Calculated properties

Tl2ZrF6 [P-3m1, no. 164], at 2.5 GPa by r²SCAN -> cell length a 6.004 Å, c lattice constant 4.667 Å, ρ 6.998 g cm⁻³, average distance from each atom to its closest neighbor 2.175 Å, smallest first-neighbour distance of fluorine 2.012 Å, longest F bond length in the first coordination shell 2.012 Å
TiNi5Sb [P4/mmm, no. 123] by GGA-PBEsol -> lowest optical-branch frequency at the BZ center (negative for an imaginary mode) 117.5 1/cm, phonon-induced electrical resistivity parallel to the basal plane at 300 K 56.64 μΩ-cm, c-axis electron-phonon resistivity at 300 K 88.94 μΩ-cm, total EPC strength λ 0.366, electron mean free path (EMFP) at 300 K 4.104 nm
ZnZr2Sn [I4/mmm, no. 139] by r2SCAN-L -> ΔEf -0.38 eV per atom
AgCl3 [R-3m, no. 166] by PET-MAD-S 1.6 (machine-learned potential) -> average volume per atom 26.9 Å³ per atom
Bi2Se2ICl [Cm, no. 8] by r2SCAN+D3(BJ) -> electron effective mass m* 0.39 mₑ
ordered Ta0.25Nb0.75 [P2/m, no. 10], on the lattice of TaMo3 by r²SCAN (remark: doubtful) -> average Fermi velocity 4.750 10⁵ m/s
Ti4AuSnC2 [P-6m2, no. 187], on the lattice of V4AuSnC2 by r²SCAN (remark: doubtful) -> total EPC strength λ 0.804
Ag5InF8 [I-4, no. 82] by r²SCAN -> lowest optical-branch frequency at the BZ center (negative for an imaginary mode) 31.81 1/cm
Na3Ag2AuF6 [C2/m, no. 12], +1.6% biaxial strain in the (001) plane by HSE -> computed minimum direct band gap 3.511 eV
Sr2Sc2Si2PN5 [P1] by MACE-MPA-0+D3(BJ) (machine-learned potential) (remark: without LO-TO splitting) -> highest-frequency Γ mode without LO–TO splitting 808 1/cm
Fe3RuPt4 [I4/mmm, no. 139] by HSE (remark: not the ground state) -> net spin moment 1.59 μB per atom
PdP2 [C2/c, no. 15], -1.6% uniaxial strain along [001] by HSE -> average volume per atom 16.6 Å³ per atom
Ti3Pt2CoAl3 [P-62m, no. 189] by DFT-LDA -> ΔEf -0.82 eV per atom
Mg2OS [Pmmn] by r²SCAN (remark: without LO-TO splitting) -> highest-frequency Γ mode without LO–TO splitting 620 1/cm
wurtzite BeTe by r²SCAN -> computed minimum direct band gap 3.203 eV; vs experimental value: BeTe (zinc blende, F-43m): smallest direct gap = 4.1 eV (300 K, optical reflection)
AgAlSiS4 [I-4, no. 82] by N12 -> bulk modulus B0 42 GPa
MgBeSn2P2As2 [P1, no. 1] by B3PW91 -> ΔH_mix relative to BeSnPAs (Cc) and MgSnPAs (Cc) 25.44 meV/atom
RbTaSI2Cl2 [C2] by PET-OMAD-S (machine-learned potential) (remark: doubtful: the cell and its end members may not have kept one structure) -> ΔH_mix relative to RbTaSCl4 (C2) and RbTaSI4 (C2) 5.260 meV/atom
LiF [Fm-3m, no. 225], +1.6% biaxial strain in the (110) plane by r²SCAN -> computed minimum direct band gap 10.32 eV; vs experimental value: unstrained LiF (Fm-3m): band gap = 13.7 eV (single crystal, optical absorption)
MgSiAs2 [Pna21] by optB88-vdW -> ΔEf -0.35 eV per atom
NiPt3Al8 [Pm-3m, no. 221] by r2SCAN+rVV10 -> ΔEf -0.81 eV per atom
Na2CuGaF6 [C2/m, no. 12], on the lattice of Ag2CuGaF6 by GGA-PBEsol (remark: without LO-TO splitting) -> highest-frequency Γ mode without LO–TO splitting 533 1/cm
La2Cu4Zn2GaSn [C222, no. 21] by GGA-PBEsol (remark: without LO-TO splitting) -> highest-frequency Γ mode without LO–TO splitting 225 1/cm
ordered Ga0.8In0.2 [C2/m, no. 12] by PET-OMat-S (machine-learned potential) -> bulk modulus B0 44 GPa